RhIn2 [Cmc21], +3% [001] uniaxial strain, lateral dimensions fixed / PBEsol / electronic density of states near the Fermi level (within about 0.2 eV) 0.401 states/eV per atom / strain energy 7.816 meV atom⁻¹ / σ_uniaxial (tensile > 0) 3.763 GPa
SrZrPd2 [P4/mmm] / PET-OMAD-S (machine-learned potential) / lowest q = 0 optical phonon frequency ν_opt (minus sign if imaginary) 67.06 cm-1
RuRh2Al4 [Cmmm] / HSE06 / electronic density of states near the Fermi level (within about 0.2 eV) 0.271 states/eV per atom
TaPt2Ag [I4/mmm] / r²SCAN / ρ 17.74 g/cm3 / average distance from each atom to its closest neighbor 2.809 Å / cell length a 4.030 Å / c lattice constant 7.827 Å / average distance from the Ta site to its 12 nearest neighbors 2.823 Å